Relaxed structures from a DFT study of Tc on Zr's site in ZrO2 (P21/c)

They can include metastable forms, forms that only their symmetry keeps from distorting, and reference structures, such as a clean host or a free molecule. Many lattices were held, and may come from another functional. Learned potentials proposed many of the starting structures, and made any amorphous part.

A supercell with the defect (96 O, 1 Tc and 47 Zr atoms, charge -3), relaxed in HSE06:
144
Lattice="-4.2917 -10.4497 -5.2508 4.2917 -10.4497 5.2508 -11.1685 5.2249 5.2802" pbc="T T T"
Zr -3.406 -10.245 -3.738
O -4.978 -9.115 -2.691
O -4.513 -11.774 -2.458
O -4.486 -6.584 -2.51
O -2.622 -14.771 -1.818
O -7.8 -9.575 -1.782
O -2.627 -9.56 -1.832
O -2.643 -4.387 -1.819
Zr -6.068 -10.669 -1.498
Zr -6.044 -5.443 -1.528
Zr -3.817 -13.276 -1.096
Zr -8.973 -8.055 -1.076
Zr -3.81 -8.069 -1.087
O -2.086 -17.408 -0.802
O -7.26 -12.184 -0.786
O -2.106 -12.151 -0.787
O -7.245 -6.957 -0.791
O -2.105 -6.96 -0.805
O -12.397 -6.946 -0.784
O -0.277 -9.13 -0.193
O -5.379 -14.4 -0.125
O -0.235 -14.406 -0.128
O -10.527 -9.185 -0.102
O -5.395 -9.183 -0.085
O -10.514 -3.966 -0.123
O -5.379 -3.955 -0.112
O -0.238 -3.968 -0.122
O -0.18 -19.565 0.006
O -10.073 -6.493 0.142
O -4.922 -6.493 0.119
O -4.939 -11.719 0.151
O -3.051 -13.942 0.804
O -3.063 -8.734 0.812
O -13.295 -3.562 0.809
O -8.211 -3.479 0.833
O -3.053 -3.493 0.811
O -8.221 -8.707 0.854
Zr -1.312 -18.108 1.095
Zr -6.51 -12.862 1.109
Zr -1.309 -12.819 1.092
Zr -1.302 -7.655 1.101
Zr -11.66 -7.608 1.117
Zr -6.491 -7.607 1.123
Zr -11.649 -2.403 1.11
Zr -6.475 -2.389 1.108
Zr -1.324 -2.338 1.055
Zr -4.224 -15.452 1.53
Zr 0.904 -15.449 1.517
Zr -9.394 -5.004 1.539
Zr -4.237 -5.001 1.527
Zr 0.906 -4.985 1.518
Zr -4.245 0.233 1.536
Zr -9.41 -10.241 1.558
Zr -4.252 -10.233 1.552
Zr 1.144 -10.297 1.675
O -2.513 -16.537 1.832
O -2.541 -11.353 1.841
O -7.679 -11.336 1.834
O -7.653 -6.058 1.803
O -2.518 -6.119 1.821
O -7.679 -0.883 1.843
O -2.534 -0.865 1.84
O -12.815 -6.118 1.869
O -5.799 -14.331 2.506
O -0.656 -14.335 2.493
O -10.96 -9.09 2.527
O -5.821 -9.11 2.531
O -0.705 -9.1 2.516
O -10.947 -3.888 2.504
O -5.809 -3.884 2.52
O -0.648 -3.864 2.5
O -5.817 1.353 2.523
O -0.199 -11.805 2.74
O -5.344 -6.575 2.731
O -0.188 -6.565 2.745
O -5.35 -17.019 2.767
O -10.519 -11.802 2.776
O -5.366 -11.801 2.774
O -10.486 -6.561 2.767
O -10.511 -1.358 2.777
O -5.36 -1.344 2.763
O -8.65 -14.791 3.422
O -3.479 -14.787 3.447
O -3.488 -9.577 3.44
O -3.479 -4.343 3.428
O -8.642 0.903 3.446
O -8.693 -9.655 3.486
O -8.662 -4.376 3.492
O 1.572 -9.622 3.566
Zr -6.938 -15.896 3.724
Zr -1.738 -10.655 3.714
Zr -1.758 -5.453 3.714
Zr -6.94 -0.213 3.744
Zr -12.075 -10.675 3.762
Zr -6.946 -10.699 3.759
Zr -6.946 -5.481 3.773
Zr -12.059 -5.429 3.765
Zr -12.075 -0.226 3.755
Zr -9.888 -13.352 4.195
Zr -4.665 -13.277 4.168
Zr 0.541 -13.264 4.153
Zr -4.682 -8.058 4.158
Zr 0.476 -8.087 4.156
Zr -9.823 -8.044 4.161
Zr -4.687 -2.852 4.17
Zr -9.849 -2.838 4.192
Zr -9.899 2.448 4.178
O -7.996 -7.159 4.254
O 2.226 -12.231 4.423
O -2.943 -6.966 4.44
O -8.115 -12.212 4.465
O -2.952 -12.171 4.466
O -8.11 -1.729 4.46
O -6.248 -3.957 5.138
O -6.231 -9.212 5.162
O -1.109 -9.18 5.155
O -5.72 -6.511 5.321
O -10.929 -11.697 5.4
O -5.785 -11.729 5.397
O -0.629 -11.707 5.383
O -10.922 -6.502 5.387
O -0.64 -6.475 5.384
O -5.789 -1.267 5.396
O -10.946 -1.249 5.396
O -10.817 3.851 5.528
O -9.105 -8.659 6.113
O -3.916 -8.722 6.064
O 1.196 -8.67 6.119
O -3.922 -3.513 6.056
O -9.163 -3.352 6.145
O -9.044 1.7 6.064
Zr -7.323 -7.635 6.346
Zr -2.204 -7.603 6.361
O -8.207 -5.849 6.38
Zr -7.373 -2.382 6.386
Zr -5.108 -10.222 6.818
Zr -5.184 -5.029 6.806
O -8.54 -11.337 7.08
O -3.374 -6.093 7.072
O -8.527 -0.842 7.104
O -6.692 -9.146 7.801
O -6.706 -3.852 7.754
O -6.088 -6.625 7.917
Tc -7.959 -5.585 8.422
